1. SiO2(101) (α-cristobalite, 4.9 single silanols/nm²), reaction O-AlEt2* + H2O2 → O-AlEt(OOH)* + C2H6 (co-reactant's ligand exchange; following O-H* + AlEt3 → O-AlEt2* + C2H6; the grafted Al is bonded to one O and one OH of the surface), 1.63 nm² cell: transition-state theory on rev-vdW-DF2//r2SCAN+rVV10 (remark: r2SCAN+rVV10 missed its lab check on barriers) log10 of the gas-surface reaction rate per available site (s⁻¹) at a reactant partial pressure of 1 Torr and 100 °C 4.3, log10 of the gas-surface reaction rate per available site (s⁻¹) at a reactant partial pressure of 1 Torr and 200 °C 3.4, log10 of the gas-surface reaction rate per available site (s⁻¹) at a reactant partial pressure of 1 Torr and 300 °C 2.9, log10 of the gas-surface reaction rate per available site (s⁻¹) at a reactant partial pressure of 1 Torr and 400 °C 2.5, base-10 logarithm of the forward reaction rate constant (s⁻¹) from the adsorbed complex at 100 °C 5.6, base-10 logarithm of the forward reaction rate constant (s⁻¹) from the adsorbed complex at 200 °C 7.1